Computed values

## ordered Hf0.5Zr0.5O2 (Pc, no. 7), Si_Hf–Ta_Hf complex, polar orthorhombic phase, Hf and Zr in alternate (001) planes, charge 0, spin 1/2, about C1 symmetry, nucleus: O with 2 Zr at 2.08 to 2.13 Å and 1 Ta at 2.14 Å, 2.14 Å from the atom with the most spin
r2SCAN on HSE06 geometries results
remark: this charge is never the stable one; in a test radical the isotropic part was over 25% off the all-electron value
isotropic ¹⁷O hyperfine coupling a: -2.60 MHz
axial ¹⁷O hyperfine coupling b (A∥ = a + 2b): -3.97 MHz

## monoclinic ZrO2, Cl_O–N_O complex, charge +3, spin 1/2, on the O site with 3 Zr at a mean 2.09 Å and the O site with 3 Zr at a mean 2.09 Å, about C1 symmetry, nucleus: O with 1 N at 1.37 Å and 3 Zr at 2.26 to 2.29 Å, 1.37 Å from the atom with the most spin
r2SCAN on HSE06 geometries results
remark: in a test radical the isotropic part was over 25% off the all-electron value
isotropic ¹⁷O hyperfine coupling a: -24.7 MHz
axial ¹⁷O hyperfine coupling b (A∥ = a + 2b): -23.6 MHz

## α-Al2O3 (R-3c), Zn on Al's site next to a vacancy of O, charge +2, spin 1/2, about C1 symmetry, nucleus: O with 3 Al at 1.87 to 2.02 Å and 1 Zn at 2.00 Å, with the most spin
HSE06 hybrid DFT results
isotropic ¹⁷O hyperfine coupling a: -28.9 MHz
axial ¹⁷O hyperfine coupling b (A∥ = a + 2b): -34.3 MHz
quadrupole coupling eQVzz/h of ¹⁷O: -4.60 MHz
field-gradient asymmetry η: 0.51
net spin on the atom (in its Voronoi cell): 0.204 electrons
net s spin on the atom (in its PAW sphere): 0.005 electrons

## beta-Ga2O3 (C2/m, no. 12), point defect Os_Ga, charge +2, spin 3/2, on the Ga site with 6 O at a mean 2.00 Å, about Cs symmetry, nucleus: O with 2 Ga at 1.89 Å and 1 Os at 1.94 Å, 1.94 Å from the atom with the most spin
r2SCAN on HSE06 geometries results
remark: in a test radical the isotropic part was over 25% off the all-electron value
isotropic ¹⁷O hyperfine coupling a: -7.75 MHz
axial ¹⁷O hyperfine coupling b (A∥ = a + 2b): -5.21 MHz